First-principles data

Crystal  Symmetry  Case  Method  Remark  Result
pentaniobium trisilicide  P6_3/mcm  -  MS-PBEl  -  density of states N(E) averaged over approximately EF ± 0.4 eV 0.679 states/eV per atom
TaRh4Al5(110) slab  P4/mmm  4.2 Å thick film  SG4  doubtful  density of states N(E) averaged over approximately EF ± 0.2 eV 0.515 states/eV per atom
W3Pt  Pm-3n  -  GGA-PBEsol  -  density 20.00 g/cm^3; mean nearest-neighbor separation 2.567 Å; cell parameter a 4.986 Å; W–neighbour distance averaged over the 14 closest atoms 2.897 Å
Au3Ge2  P-1  (100) surface, 9.8 Å film  HSE  -  density of states N(E) averaged over approximately EF ± 0.2 eV 0.318 states/eV per atom